DFT results

rhombohedral Y2Rh3Cu (R-3m) was studied in HSE06 hybrid DFT, where its compression modulus equals 144 GPa.

orthorhombic Cs2PtSSe (Imm2) was studied in GGA-PBEsol, where its compression modulus equals 33 GPa.

monoclinic LuSi (P21/m) was studied in HSE06 hybrid DFT, where its compression modulus equals 100 GPa.

hexagonal ordered HfSb0.25As0.25P0.5 (P-6m2) was studied in GGA-PBEsol, where its compression modulus equals 139 GPa.

Within PET-OMat-S (machine-learned potential), Li2BaSiSTe3 (Cm) is found to have a compression modulus of 26 GPa.

orthorhombic Zr3RhN (Cmcm) was studied in GGA-PBEsol, where its compression modulus equals 176 GPa.

Within DFT-LDA, monoclinic ordered HMg0.5Hg0.5OF (Pm) is found to have a compression modulus of 100 GPa.

trigonal HfNb3Mo2N6 (P3m1) was studied in GGA-PBEsol, where its compression modulus equals 336 GPa.

orthorhombic RuCo2Cu2Al5 (Amm2) was studied in r2SCAN meta-GGA, where its compression modulus equals 159 GPa.

PdIn2 (I4/mcm) was studied in r2SCAN meta-GGA, where its compression modulus equals 87 GPa.

tetragonal Co4Al3SiGe4 (I-42m) was studied in PET-OMat-S (machine-learned potential), where its compression modulus equals 124 GPa.

Within GGA-PBEsol, CrCdO6I (P312) (remark: not the ground state) is found to have a compression modulus of 124 GPa.

tetragonal AgZnPO4 (I-4) was studied in GGA-PBEsol, where its compression modulus equals 81 GPa.

KMgSbBr2Cl4 (C2) was studied in r2SCAN meta-GGA, where its compression modulus equals 17 GPa.

triclinic BaAg2VSeS3 (P1) was studied in SevenNet-l3i5 (machine-learned potential), where its compression modulus equals 25 GPa.

tetragonal Sc4FeRh3 (I4/mmm) was studied in r2SCAN meta-GGA, where its compression modulus equals 144 GPa.

Within PET-OMat-S (machine-learned potential), monoclinic In10AlGaP12 (Cm) is found to have a compression modulus of 61 GPa.

hexagonal V4InC2Sb (P-6m2) was studied in GGA-PBEsol, where its compression modulus equals 146 GPa.

tetragonal FrLiZnSe2 (I-4m2) was studied in PET-MAD-S 1.6 (machine-learned potential), where its compression modulus equals 26 GPa.

AgZn4 (C2/m) was studied in GGA-PBEsol, where its compression modulus equals 97 GPa.

Within GGA-PBEsol, monoclinic Au4Cu2Zn3 (C2/m) is found to have a compression modulus of 149 GPa.

Within GGA-PBEsol, Ir6Fe3Ni5 (Amm2) is found to have a compression modulus of 265 GPa.

orthorhombic Pd3Au3Cu2 (Immm) was studied in PET-MAD-S 1.6 (machine-learned potential), where its compression modulus equals 137 GPa.

hexagonal ZrNi2Sn (P63/mmc) was studied in MACE-MPA-0 (machine-learned potential), where its compression modulus equals 162 GPa.

Within PET-OMAD-S+D3(BJ) (machine-learned potential), orthorhombic LaPSe (Pnma) is found to have a compression modulus of 53 GPa.

Ca2SnSiO6 (C2/m) was studied in r2SCAN meta-GGA, where its compression modulus equals 175 GPa.

TaNb3C2 (Pmc21) was studied in PET-OMat-S (machine-learned potential), where its compression modulus equals 233 GPa.

Within MACE-MPA-0 (machine-learned potential), cubic MgNbOsGa (F-43m) is found to have a compression modulus of 202 GPa.

Within PET-MAD-S 1.6 (machine-learned potential), KNa2YBr6 (R3) is found to have a compression modulus of 16 GPa.

tetragonal Ga4NAs2Sb (I-42m) was studied in PET-OMat-S+D3(BJ) (machine-learned potential), where its compression modulus equals 78 GPa.

Within GGA-PBEsol, trigonal SnGe2Se2Te (P3m1) is found to have a compression modulus of 46 GPa.

Within SevenNet-l3i5 (machine-learned potential), monoclinic Al2Si2S5O (Cm) is found to have a compression modulus of 66 GPa.